Simulation summary

Formula; Case; Method; Remark; Nuclear quadrupole coupling constant C_Q of ⁶⁷Zn [MHz]
low-density a-InGaZnO₄ model with ρ = 5.24 g·cm⁻³; "Zn atom (bonded to 5 O; to 4 O without the defect; 3.89 Å from the defect) at interstitial H (charge -1; as a hydroxyl; nearest metals In at 2.6 Å, Zn at 2.6 Å, Ga at 3.0 Å, Ga at 3.0 Å and Ga at 3.1 Å)"; HSE06 on r²SCAN geometries; "such values missed their lab check; a learned potential made the glass; metals trap two of the electrons, and in HSE06 such forms are almost never as stable as charge +1; the sign means little, as η is near 1"; -22.6
non-crystalline In–Ga–Zn oxide with [In]:[Ga]:[Zn] = 1:1:4; Zn atom (bonded to 4 O at 1.96 to 2.07 Å), sample 3, generated by quenching, no defect introduced; LAK on r²SCAN geometries; "such values missed their lab check; a learned potential made the glass"; 13.7